Calculated properties

MgLaAsO (space group P4/nmm) was studied in rMGGAC, where its CBM effective mass equals 0.44 m0.
Within LDA, Cd2Zn2STe3 (space group Amm2) (remark: doubtful: the gap is so narrow that the bands may be inverted) is found to have a CBM effective mass of 0.06 m0.
AlNaAsH (space group P6_3mc) was studied in r2SCAN, where its CBM effective mass equals 0.34 m0.
VLi2NaO4 (space group I-42m) was studied in PBEsol, where its CBM effective mass equals 2.03 m0.
Within PBEsol, MgCaSe2 (space group P4/mmm) is found to have a CBM effective mass of 0.28 m0.
Cs2GaScO4 (space group P2/m) was studied in r2SCAN+D3(BJ), where its CBM effective mass equals 0.45 m0.
Al3NP2 (space group Imm2) was studied in HLE17, where its CBM effective mass equals 0.46 m0.
Within PBEsol, Cu2InBSe4 (space group I-4) is found to have a CBM effective mass of 0.08 m0.
In2NaSbTe2 (space group I-4m2) was studied in r2SCAN, where its CBM effective mass equals 0.10 m0.
LiKS (space group P4/nmm) was studied in WC, where its CBM effective mass equals 0.34 m0.
SnSiS2Se2 (space group C2) was studied in WC (remark: doubtful), where its CBM effective mass equals 0.85 m0.
Mo4S7Se (space group Cm) was studied in r2SCAN+D3(BJ) (remark: doubtful), where its CBM effective mass equals 0.64 m0.
Sc4SnS7 (space group P-3m1) was studied in vdW-DF2, where its CBM effective mass equals 2.53 m0.
Within r2SCAN+D4, Al3GaSbAs3 (space group Pmm2) is found to have a CBM effective mass of 0.21 m0.
Within r2SCAN, Sn2Cs2PSb (space group P3m1) is found to have a CBM effective mass of 0.38 m0.
Within PBEsol, Ca4Ba2SeS5 (space group C2/m) (remark: doubtful) is found to have a CBM effective mass of 0.40 m0.